Computed values

Q: What does DFT-r2SCAN give for the (123) facet of Cs2Zn3Te4 (#72)?
A: The specific surface energy is 0.21 J/m2.

Q: What does r2SCAN+rVV10 give for the (110) facet of IrAsTe (#198)?
A: The specific surface energy is 1.75 J/m2.

Task: estimate the DFT-r2SCAN result for the (110) facet of ZnBeS2 (#26).
Answer: specific surface energy 0.52 J/m2

Q: What does r2SCAN+rVV10 give for the (101) facet of KGaSb4 (#62)?
A: The specific surface energy is 0.58 J/m2.

Task: estimate the r2SCAN+rVV10 result for the (023) facet of P4S6 (#14).
Answer: specific surface energy 0.18 J/m2

Q: What does DFT-r2SCAN give for the (121) surface of Tl2Au4S3 (Pmmn)?
A: The specific surface energy is 0.35 J/m2.

Task: estimate the DFT-r2SCAN result for the (311) surface of CaIn2S4 (Fd-3m).
Answer: specific surface energy 0.51 J/m2

Task: estimate the DFT-r2SCAN result for the (112) facet of CdSbP (#76) (remark: may be polar).
Answer: specific surface energy 0.43 J/m2

Task: estimate the DFT-r2SCAN result for the (132) facet of CaAlTiN3 (#63).
Answer: specific surface energy 0.82 J/m2

Q: What does DFT-r2SCAN give for the (10-14) surface of CsKSb (R-3m)?
A: The specific surface energy is 0.27 J/m2.

Q: What does r2SCAN+rVV10 give for the (011) facet of CsLiYTe3 (#63)?
A: The specific surface energy is 0.25 J/m2.

Task: estimate the DFT-r2SCAN result for the (110) facet of Ca2Cu9Au (#47).
Answer: specific surface energy 1.26 J/m2

Q: What does DFT-r2SCAN give for the (0001) facet of Mg3Ta6O11 (#164)?
A: The specific surface energy is 1.57 J/m2.

Q: What does DFT-r2SCAN give for the (010) facet of Zn2HfTiN4 (#7)?
A: The specific surface energy is 1.75 J/m2.

Q: What does r2SCAN+rVV10 give for the (111) surface of Cu2Se3 (Fdd2)?
A: The specific surface energy is 0.23 J/m2.

Experiment gives MgAl2O4 (spinel, Fd-3m) a mean surface energy of 1.8 J/m² (surface enthalpy, average over faces, derived indirectly, oxide melt solution calorimetry).
Q: What does DFT-r2SCAN give for the (10-10) facet of MgAl2O4 (#148)?
A: The specific surface energy is 1.51 J/m2.

Q: What does DFT-r2SCAN give for the (100) facet of InAl2F7 (#26) (remark: may be polar)?
A: The specific surface energy is 1.72 J/m2.

Q: What does r2SCAN+rVV10 give for the (010) facet of Ge3SiS8 (#9)?
A: The specific surface energy is 0.64 J/m2.

Task: estimate the r2SCAN+rVV10 result for the (001) surface of Hf10CuGa2Sb5 (Cm).
Answer: specific surface energy 1.64 J/m2

Task: estimate the r2SCAN+rVV10 result for the (010) facet of Li2B (#63) (remark: perhaps lowered by a distortion).
Answer: specific surface energy 0.54 J/m2

Q: What does DFT-r2SCAN give for the (110) facet of Zr6Os2Ir (#139)?
A: The specific surface energy is 1.72 J/m2.

Task: estimate the r2SCAN+U result for the (110) facet of CaSnW2O8 (#5).
Answer: specific surface energy 0.36 J/m2

Q: What does DFT-r2SCAN give for the (0001) facet of InAlS3 (#169) (remark: perhaps lowered by a distortion)?
A: The specific surface energy is 0.56 J/m2.

Task: estimate the DFT-PBEsol result for the (010) surface of Ba5Pd4S2 (Immm).
Answer: specific surface energy 0.28 J/m2

Q: What does DFT-r2SCAN give for the (-112) surface of TiSnF6 (P1)?
A: The specific surface energy is 0.22 J/m2.

Q: What does DFT-r2SCAN give for the (111) facet of TmBiO3 (#15)?
A: The specific surface energy is 0.74 J/m2.

Q: What does r2SCAN+rVV10 give for the (310) facet of Fe2RuTe3Se3 (#31) (no spin)?
A: The specific surface energy is 0.95 J/m2.

Q: What does r2SCAN+rVV10 give for the (40-1) surface of As2Se3 (C2/m)?
A: The specific surface energy is 0.28 J/m2.

Task: estimate the r2SCAN+rVV10 result for the (100) surface of Ag2NOF7 (P21).
Answer: specific surface energy 0.17 J/m2

Q: What does r2SCAN+rVV10 give for the (110) facet of BiO2 (#15)?
A: The specific surface energy is 0.85 J/m2.

Q: What does DFT-r2SCAN give for the (110) surface of LuScNi4B4C2 (P4/mmm) (no spin)?
A: The specific surface energy is 1.97 J/m2.

Task: estimate the r2SCAN+rVV10 result for the (10-11) surface of BP (P63mc) (remark: may be polar).
Answer: specific surface energy 2.36 J/m2